* HfNbMnCo (F-43m), neutral Mn_Co center, pure-element reservoirs, 32-atom supercell: MACE-MPA-0 (machine-learned potential) defect formation energy -0.05 eV
* In2Si2O7 (Fd-3m), Pb substituting for In, 1 in 8: r2SCAN+rVV10 substitution energy 3.22 eV
* V2RhGa (I4/mmm), (100) surface, 10.3 Å thick film: r2SCAN mean distance to the nearest neighbour 2.501 Å, distance between the film's outermost nuclei 8.524 Å, shortest distance between two atoms 2.394 Å
* sodium copper trifluoride (Pnma), (001) surface, 10.7 Å thick film: HSE06 mean distance to the nearest neighbour 1.974 Å, distance between the film's outermost nuclei 9.777 Å, shortest distance between two atoms 1.852 Å
* NbWMo2C2 (P21), neutral V_Mo center (site 1 of 2), pure-element reservoirs, 24-atom supercell: r2SCAN+rVV10 defect formation energy 3.19 eV
* GaAl2As3 (Cmc21), (110) surface, 12.0 Å thick film: HSEsol electron affinity 3.69 eV
* YSc4In2N7 (C2/m): r2SCAN+SOC theoretical widest gap near the Fermi level 1.277 eV, theoretical gap between filled and empty levels 1.277 eV
* La8SbP3Te4 (R-3m), neutral V_La center (next to 2 P, 1 Sb and 3 Te), pure-element reservoirs, 32-atom supercell: r2SCAN defect formation energy 3.31 eV
* SiSTe (P-1), Sb_Si center, 1-in-12 replacement: PET-OMat-S (machine-learned potential) (remark: doubtful: it includes the strain energy of another functional's geometry) substitution energy 1.56 eV
* ZrNiGe (P63mc), (11-20) surface, 6.1 Å thick film: r2SCAN+rVV10 work function 4.43 eV
* TaCu2Al (P4/mmm), (110) surface, 6.1 Å thick film: PBEsol work function 4.45 eV
* SrCu2O2 (I41/amd), P_O center, 1-in-20 replacement: r2SCAN+rVV10 theoretical widest gap near the Fermi level 1.340 eV, theoretical gap between filled and empty levels 0.405 eV; vs observed: undoped SrCu2O2 (tetragonal, I41/amd): band gap 3.3 eV (direct)
* Tl2Cu2SnSe4 (Fmm2), (110) surface, 12.0 Å thick film: SOGGA (remark: doubtful: it includes the strain energy of another functional's geometry) surface energy 0.19 J/m2
* Si11C (P-4m2), neutral V_Si center (site 4 of 6), simulation box of 48 atoms: HSE06 density of states within about 0.4 eV of the Fermi level 0.086 states/eV per atom
* Ti5In (P-62m): PBEsol elastic constant C33 215.2 GPa, elastic constant C44 48.58 GPa, Poisson's ratio (Hill average) 0.308, longitudinal speed of sound in a polycrystal 5.779 km/s, transverse speed of sound in a polycrystal 3.043 km/s, elastic Debye temperature 391.5 K
* CaHfNi2 (P4/mmm): OFR2 density of states within about 0.2 eV of the Fermi level 0.618 states/eV per atom, mean Fermi velocity 4.333 10⁵ m/s
* La2CoPtO6 (P21/c): PBEsol energy of formation -2.14 eV/atom
* Pt2Cu (Pnma): HSE06 density of states within about 0.4 eV of the Fermi level 0.563 states/eV per atom
* ZrNbV4 (F-43m), Ti_Zr center, 1-in-4 replacement: PET-MAD-S 1.6 (machine-learned potential) substitution energy -0.12 eV
* AgSn4 (C2/m), neutral V_Ag center, simulation box of 30 atoms: LDA density of states within about 0.4 eV of the Fermi level 0.437 states/eV per atom
* rhombohedral indium monoselenide, Li_Se center (site 1 of 2), 1-in-14 replacement: DD-PBE0 net spin moment of the cell 1 μB, largest spin moment on one atom 0.075 μB
* D8m pentamolybdenum trisilicide, Ge_Si center (next to 8 Mo and 2 Si), 1-in-18 replacement: r2SCAN-L density of states within about 0.4 eV of the Fermi level 0.660 states/eV per atom
* Ta2MoS5Se, neutral V_Ta center in a sheet, pure-element reservoirs, 36-atom supercell: r2SCAN defect formation energy 6.43 eV
* LiCu2TaSe3S (Cm): PBEsol mean distance from Se to its 4 nearest neighbours 2.483 Å, mean distance from S to its 4 nearest neighbours 2.340 Å
* Ga2AlAs3 (Cc), (010) surface, 6.9 Å film: r2SCAN surface energy 0.64 J/m2
* layered LiRhO2, (11-20) surface, 4.6 Å thick film: HSE06 (remark: doubtful: the run may have ended in a false, metastable or unconverged electronic or spin state) theoretical band gap 0.34 eV
* Ti3Mo5 (C2/m), (010) surface, 9.0 Å thick film: EAM (force field) surface energy 1.85 J/m2
* Hf2TiPtS8 (P2/m): PBEsol0 theoretical band gap 2.03 eV
* La5Ag2Sn (I4/mcm), neutral V_Sn center, simulation box of 32 atoms: r2SCAN mean outward shift of the defect site's first shell of neighbours -0.228 Å, largest shift of a host atom 1.236 Å
* Au2Zn2In (P4/mbm), (100) surface, 11.7 Å film: HSE06 (remark: doubtful: the k-mesh, or the interpolation on it, may be too coarse) density of states within about 0.2 eV of the Fermi level 0.331 states/eV per atom
* IrCo2Pt (R-3m): r2SCAN lattice constant a 2.671 Å, lattice constant c 25.53 Å, density 15.96 g/cm³, mean distance to the nearest neighbour 2.615 Å, shortest distance between two atoms 2.603 Å
* Y6Rh5Ga (Immm), (001) surface, 14.5 Å thick film: HSE06 (remark: doubtful) density of states within about 0.2 eV of the Fermi level 0.552 states/eV per atom